Calculations on Bi2MoO6 (No. 64) with r2SCAN + spin-orbit coupling (remark: The undoped crystal's own electrons and holes change the coefficient by 10 μV/K or more up to 10¹⁹ per cm³ at 600 K and up to 10²⁰ at 900 K, and the second set's often at heavier doping and lower temperature too. Those values, of which some even have their sign reversed, hang on the gap, and on giving electrons and holes the same relaxation time. r2SCAN usually makes a gap too narrow. HSE06 gives these bands a gap of 1.02 eV) yield a undoped Seebeck coefficient (c, 300 K) of -592 μV/K, a undoped Seebeck coefficient (c, 600 K) of -318 μV/K and a undoped Seebeck coefficient (c, 900 K) of -218 μV/K.

With HSE06 + spin-orbit coupling, we obtain for In2SbP (I-42d) a undoped Seebeck coefficient (a, 600 K) of -455 μV/K, a undoped Seebeck coefficient (a, 900 K) of -297 μV/K, a undoped Seebeck coefficient (c, 600 K) of -434 μV/K and a undoped Seebeck coefficient (c, 900 K) of -287 μV/K.